Within PBEsol, ordered Cd0.5Hg0.5Te (P3m1) (-2% biaxial strain parallel to (0001)) is found to have a computed band gap E_g of 0.00 eV.

Within rigid-ion Morse (force field), α-AlLiO2 (+1% (0001) biaxial strain, out-of-plane dimension fixed) (remark: without LO-TO splitting) is found to have a top zone-centre optical mode of 832 cm-1.

Within PBE, In2Sc2YN5 (Cmcm) is found to have a volume of 12.9 Å³ per atom.

ordered Sc0.5Ga0.5N (R-3m) (with the lattice vectors of ScInN2) was studied in PBEsol, where its computed band gap E_g equals 0.73 eV.